{"formula": "manganese monosilicide", "sg": "P21/c", "xc": "r²SCAN", "mean Bader charge (Mn) [e]": 0.16, "mean Bader charge (Si) [e]": -0.16}
{"formula": "Sc3HfAs4", "sg": "Cmmm", "xc": "r²SCAN", "mean Bader charge (Sc) [e]": 1.65, "mean Bader charge (Hf) [e]": 1.83, "mean Bader charge (As) [e]": -1.70}
{"formula": "BaSrAuP", "sg": "F-43m", "xc": "r²SCAN+rVV10", "mean Bader charge (Ba) [e]": 1.28, "mean Bader charge (Sr) [e]": 1.43, "mean Bader charge (Au) [e]": -1.02, "mean Bader charge (P) [e]": -1.69}
{"formula": "Ba3PdBi2", "sg": "Pnma", "xc": "r²SCAN+rVV10", "mean Bader charge (Ba) [e]": 1.21, "mean Bader charge (Pd) [e]": -0.82, "mean Bader charge (Bi) [e]": -1.41}
{"formula": "Li2CaZrCl8", "sg": "P-1", "xc": "r²SCAN+rVV10", "mean Bader charge (Li) [e]": 0.90, "mean Bader charge (Ca) [e]": 1.61, "mean Bader charge (Zr) [e]": 2.46, "mean Bader charge (Cl) [e]": -0.73}
{"formula": "YPSe", "sg": "Pnma", "xc": "r²SCAN", "mean Bader charge (Y) [e]": 1.89, "mean Bader charge (P) [e]": -0.62, "mean Bader charge (Se) [e]": -1.26}
{"formula": "ScMgAg4", "sg": "C2/m", "xc": "r²SCAN", "mean Bader charge (Sc) [e]": 1.58, "mean Bader charge (Mg) [e]": 1.57, "mean Bader charge (Ag) [e]": -0.79}
{"formula": "Ca2ZnAl", "sg": "Amm2", "xc": "r²SCAN", "mean Bader charge (Ca) [e]": 1.30, "mean Bader charge (Zn) [e]": -1.52, "mean Bader charge (Al) [e]": -1.08}
{"formula": "Ti5In2Sb", "sg": "I4/mmm", "xc": "r²SCAN", "mean Bader charge (Ti) [e]": 0.69, "mean Bader charge (In) [e]": -0.85, "mean Bader charge (Sb) [e]": -1.76}
{"formula": "K3GdNb2O8", "sg": "P-3m1", "xc": "r²SCAN", "mean Bader charge (K) [e]": 0.86, "mean Bader charge (Gd) [e]": 2.21, "mean Bader charge (Nb) [e]": 2.66, "mean Bader charge (O) [e]": -1.26}
{"formula": "Rb3LiCr2O8", "sg": "P-3m1", "xc": "r²SCAN", "mean Bader charge (Rb) [e]": 0.88, "mean Bader charge (Li) [e]": 0.93, "mean Bader charge (Cr) [e]": 2.16, "mean Bader charge (O) [e]": -0.99}
{"formula": "Na2CaNpF8", "sg": "I-4m2", "xc": "r²SCAN+U", "mean Bader charge (Na) [e]": 0.91, "mean Bader charge (Ca) [e]": 1.70, "mean Bader charge (Np) [e]": 2.83, "mean Bader charge (F) [e]": -0.79}
{"formula": "Sr3ZrV2O9", "sg": "C2", "xc": "r²SCAN+U", "mean Bader charge (Sr) [e]": 1.63, "mean Bader charge (Zr) [e]": 2.60, "mean Bader charge (V) [e]": 2.22, "mean Bader charge (O) [e]": -1.33}
{"formula": "CaZn2BiSb", "sg": "P3m1", "xc": "r²SCAN+rVV10", "mean Bader charge (Ca) [e]": 1.41, "mean Bader charge (Zn) [e]": 0.36, "mean Bader charge (Bi) [e]": -1.03, "mean Bader charge (Sb) [e]": -1.10}
{"formula": "ZrTi2Ni2", "sg": "P4/mbm", "xc": "r²SCAN", "mean Bader charge (Zr) [e]": 0.73, "mean Bader charge (Ti) [e]": 1.20, "mean Bader charge (Ni) [e]": -1.56}
{"formula": "SrAu2Zn5", "sg": "Immm", "xc": "r²SCAN", "mean Bader charge (Sr) [e]": 1.41, "mean Bader charge (Au) [e]": -1.09, "mean Bader charge (Zn) [e]": 0.15}
{"formula": "CuAu2ZnGa", "sg": "P21/m", "xc": "r²SCAN", "mean Bader charge (Cu) [e]": 0.19, "mean Bader charge (Au) [e]": -0.63, "mean Bader charge (Zn) [e]": 0.51, "mean Bader charge (Ga) [e]": 0.55}
{"formula": "K2FeP2S6", "sg": "P21/c", "xc": "r²SCAN", "mean Bader charge (K) [e]": 0.86, "mean Bader charge (Fe) [e]": 1.15, "mean Bader charge (P) [e]": 1.37, "mean Bader charge (S) [e]": -0.94}
{"formula": "CaAg2NiF6", "sg": "Pmmn", "xc": "r²SCAN+U", "mean Bader charge (Ag) [e]": 0.79, "mean Bader charge (Ca) [e]": 1.67, "mean Bader charge (Ni) [e]": 1.49, "mean Bader charge (F) [e]": -0.79}
{"formula": "Ni4CoFeS8", "sg": "F-43m", "xc": "r²SCAN", "mean Bader charge (Ni) [e]": 0.78, "mean Bader charge (Co) [e]": 0.83, "mean Bader charge (Fe) [e]": 1.07, "mean Bader charge (S) [e]": -0.63}
{"formula": "Y6MgSi2Se14", "sg": "P3", "xc": "r²SCAN", "mean Bader charge (Y) [e]": 1.98, "mean Bader charge (Mg) [e]": 1.67, "mean Bader charge (Si) [e]": 2.25, "mean Bader charge (Se) [e]": -1.29}
{"formula": "Sr2Ca3Ge4", "sg": "P21/c", "xc": "r²SCAN", "mean Bader charge (Sr) [e]": 1.34, "mean Bader charge (Ca) [e]": 1.34, "mean Bader charge (Ge) [e]": -1.67}
{"formula": "Be2Am2GeO7", "sg": "P-421m", "xc": "r²SCAN", "mean Bader charge (Be) [e]": 1.76, "mean Bader charge (Am) [e]": 2.15, "mean Bader charge (Ge) [e]": 2.48, "mean Bader charge (O) [e]": -1.47}
{"formula": "Rh2VO6", "sg": "P321", "xc": "r²SCAN", "mean Bader charge (Rh) [e]": 1.62, "mean Bader charge (V) [e]": 2.31, "mean Bader charge (O) [e]": -0.92}